Calculated properties

[In(C2H3N3)2(OH)(H2O)3]²⁺ in aqueous solution, octahedral, singlet, ligand bound by 2 ring N, protonated at ring N ×2; ligand, in any protonation state: 1,2,4-triazole by B3LYP-D4/C-PCM with 12 explicit outer waters -> In–N(ligand ring) bond length (mean) 2.236 Å, In–O(H) bond length (avg.) 2.102 Å, average In–Ow bond distance 2.256 Å, H-bond count with outer waters (solute as donor) 8, number of H-bonds accepted by the solute from the outer waters 5